DFT results

According to PBEsol ΔSCF on r2SCAN+rVV10 geometries, a surface Ti atom (bonded to 5 O, and to O of the adsorbate; 0.8 Å below the adsorbate-free surface's top heavy atom; one of 2 alike) beside intact adsorbed RuO4 on clean anatase-TiO₂(101) slab (coverage 0.86 × 10¹⁴ cm⁻²) (remark: its lab check passed, but had no case like this; its calibration, in a metal, may not carry over; less sure for a transition metal in a compound) has a binding energy Eb of the titanium 2p3/2 level with respect to the vacuum level of the surface without adsorbates (calibrated to one measured line) of 462.88 eV. According to PBEsol ΔSCF on r2SCAN+rVV10 geometries, a surface Ti atom (bonded to 5 N, and to 2 C of the adsorbate; 0.3 Å above the adsorbate-free surface's top heavy atom) beside intact adsorbed RuCpEt(CO)2 on TiN(100) (clean surface) (coverage 0.86 × 10¹⁴ cm⁻²) (remark: its lab check passed, but had no case like this; its calibration, in a metal, may not carry over) has a BE(Ti 2p3/2) relative to the Fermi edge with single-line experimental calibration of 454.88 eV. According to RPBE ΔSCF on r2SCAN+rVV10 geometries, a surface Ti atom (bonded to H and 8 Si, and to Se of the adsorbate; level with the adsorbate-free surface's top heavy atom) beside reacted H2Se (split into HSe (on Si and Ti) and H (on Si and Ti)) on clean (001) face of TiSi₂ in the C54 structure (coverage 0.64 × 10¹⁴ cm⁻²) (remark: its lab check passed, but had no case like this; the thin slab distorts; the surface is metastable, as it has a lower form; its calibration, in a metal, may not carry over; other products may be lower) has a BE(Ti 2p3/2) relative to the Fermi edge with single-line experimental calibration of 453.97 eV. According to PBEsol ΔSCF on r2SCAN+rVV10 geometries, a Ti atom (in Cl2Ti; bonded to 2 Cl, and to 4 Pt of the surface) of the adsorbed product of the step TiCl3* → TiCl2* + Cl* (earlier: TiCl4 dissociates at its bond to Cl) on pristine platinum (111) substrate (coverage 0.94 × 10¹⁴ cm⁻²) (remark: its lab check passed, but had no case like this; the program warned about the relaxation's electronic state; its calibration, in a metal, may not carry over; the product may have lower forms; less sure for a transition metal in a compound) has a BE(Ti 2p3/2) relative to the Fermi edge with single-line experimental calibration of 455.05 eV.